Simulation summary

crystal & symmetry & theory & depth of the other spin channel's band edge below the valence band maximum [eV] & E_CBM(opposite spin) − E_CBM [eV] \\
\hline
TiVO₄ & C222₁, #20 & r2SCAN+U & 1.51 & 0.83 \\